Task: estimate the r²SCAN result for Ni2NbAl (Fm-3m) (r2SCAN structure) (remark: the lattice has imaginary phonons at 295 K in one or more functionals).
Answer: ⟨v_F⟩ 3.88 ×10⁵ m/s

Q: What does HSE give for iron on a lattice site (FeGe) in α-germanium (remark: a further charge may be stable; a charge may not be stable; this method missed its lab check)?
A: The lowest stable charge state q is -2 e.